DFT (r2SCAN) run on Th3Au4 in R-3 finished: net spin moment = 0.0 μB per atom
DFT (r2SCAN) run on Li₂GeWO₆ in R3 finished: net spin moment = 0.0 μB per atom
r²SCAN+rVV10 run on CuFeO(OH)2F in P21 finished: net spin moment = 0.0 μB per atom
DFT (r2SCAN) run on Ni₉ZnAs₂ in I4/mmm (remark: the magnetic order is undecided) finished: net spin moment = 0.0 μB per atom
r²SCAN+U run on BeAl₂VO₆ in Pna2₁ (remark: the magnetic order is undecided) finished: net spin moment = 0.0 μB per atom
DFT (r2SCAN) run on FeVO4 in P3121 finished: net spin moment = 0.0 μB per atom
DFT (r2SCAN) run on Mn₃Fe₃Ta₂O₁₂ in P1 finished: net spin moment = 0.1 μB per atom
DFT (r2SCAN) run on orthorhombic Mn₂B finished: net spin moment = 0.0 μB per atom
r²SCAN+rVV10 run on NaAu₃Tl₂As₂ in R3m finished: net spin moment = 0.0 μB per atom
r²SCAN+rVV10 run on TlMn₂CrO₆ in Cmcm (remark: the magnetic order is undecided) finished: net spin moment = 0.0 μB per atom
DFT (r2SCAN) run on Sm₃(BO₃)S₃ in P-1 (remark: 4f moments left out) finished: net spin moment = 0.0 μB per atom
DFT (r2SCAN) run on Sr2Ir5B4 in Fmmm finished: net spin moment = 0.0 μB per atom
r²SCAN+rVV10 run on CsSnBSe3 in Pm finished: net spin moment = 0.0 μB per atom
DFT (PBE) run on Sc2WB6 in P6/mmm finished: net spin moment = 0.0 μB per atom
DFT (r2SCAN) run on LiBa₂Cd in Fm-3m finished: net spin moment = 0.0 μB per atom
r²SCAN+rVV10 run on Li₂Y₄NiO₈ in C2/m (remark: the magnetic order is undecided) finished: net spin moment = 0.1 μB per atom